First-principles data

r²SCAN+U+rVV10 predicts that rhombohedral chromium(III) bromide has an avg. spin mag. moment per Cr (own + induced) of 3 μ_B.